Simulation summary

At the WC level, neutral Au_Si in tetragonal Au5SiSb in #123 (cell size N_atoms = 28) shows a D(E) averaged from about 0.4 eV below to about 0.4 eV above EF of 0.295 states/eV per atom. At the r²SCAN+D3(BJ) level, a 2D sheet of hexagonal ZrTe2 (zirconium(IV) telluride) in #186 (2L) (remark: doubtful: the result may have an error that comes from the set-up or the analysis) shows a vacuum work function of 4.96 eV. At the DFT (r2SCAN) level, Ti substituting for Y (next to 3 Ca, 12 Mg and 1 Y) in CaMg8Y3 in P3m1 (1 in 9) shows a unit-cell parameter c of 9.852 Å. According to hybrid DFT (HSE06), Ba2SrIrO6 in C2/m has a maximum local spin moment of 1.717 μB. At the DFT (r2SCAN) level, a neutral Pb vacancy (site 1 of 2) in Pb6S5Te in C2/m (36-atom cell) shows an avg. 1NN radial relaxation around the defect (+ outward, − inward) of 0.116 Å and a greatest distance moved by any host atom of 0.269 Å. According to DFT (PBEsol), the (1 0 1) surface of tetragonal Zn2NiSc3 in #123 (film thickness 12.3 Å) has a vacuum work function of 3.27 eV. According to BEEF-vdW, the (0 1 0) surface of monoclinic NiWO4 (nickel tungsten oxide) in #14 (film thickness 7.0 Å) (remark: doubtful: it includes the strain energy of another functional's geometry) has a specific surface energy of 0.73 J/m^2. At the GFN1-xTB (tight binding) level, neutral C_i in triclinic Nb5S2 in #2 (cell size N_atoms = 28) (remark: doubtful: it relaxed to a cell whose proportions differ from the given one's by over 8%) shows a D(E) averaged from about 0.4 eV below to about 0.4 eV above EF of 2.052 states/eV per atom.